| Compound | Space group | System | Theory | Remark | Result |
|---|---|---|---|---|---|
| Hf3TiS6Se2 | Cm | freestanding sheet, layer count 1 | DFT-LDA | - | IP 6.05 eV |
| Pt4Ag | C2/m | (001) slab, 6.0 Å slab | r2SCAN meta-GGA | - | surface energy 1.81 J m⁻² |
| Ga3Al2As5 | I-4m2 | (100) surface, 8.0 Å film | DFT-LDA | - | IP 5.26 eV |
| YScN2 | C2/m | neutral antisite Y on the Sc sublattice (site 2 of 2), 32 atoms per supercell | evGW@r2SCAN | - | calculated largest spacing between adjacent energy levels near the Fermi level 0.616 eV; calculated ε(lowest unoccupied) − ε(highest occupied) 0.616 eV |
| MnHfSb2 | P-3m1 | (10-10) slab, 3.4 Å slab | PET-OMat-S (machine-learned potential) | - | surface energy 0.93 J m⁻² |
| CaAu2AgAl2 | P-3m1 | (11-20) slab, 11.1 Å slab | rMS-RPBEl | - | N(E) within ~0.2 eV of EF 0.421 states/eV per atom |
| PdCu2Al | F-43m | (110) surface, 8.3 Å film | TM | doubtful | N(E) within ~0.2 eV of EF 0.301 states/eV per atom |
| TaNbCo8Al2 | P3m1 | neutral Al vacancy (next to 3 Al, 12 Co and 1 Nb), 36-atom cell | DFT (PBEsol) | - | N(E) within ~0.4 eV of EF 1.255 states/eV per atom; electron spin polarization in an energy window around EF -12.47 %; net spin magnetization integrated over the cell 10.34 μ_B; max. atomic spin moment ms 0.939 μ_B |
| Ni3Sn | P6_3/mmc | Ta substituting for Ni, 1 out of 18 | TM | doubtful: it includes the strain energy of another functional's geometry | substitutional energy 0.52 eV |
| LaAu5Ga2Sn | P4/mmm | Zn substituting for Ga, 1 out of 8 | SCAN+rVV10 | - | N(E) within ~0.4 eV of EF 0.381 states/eV per atom |
| HfZrTi2Se8 | C2/m | sheet, 2 layers | r2SCAN+D3(BJ) | - | mean nearest-neighbour (NN) spacing 2.587 angstrom; vertical distance between the top and bottom atoms 9.246 angstrom; average layer spacing d_avg 6.119 angstrom |
| Be4Cu8Sn4PS15 | Cm | - | r2SCAN meta-GGA | - | length of lattice vector a 22.75 angstrom; lattice constant b 7.365 angstrom; cell parameter along the c axis 7.415 angstrom |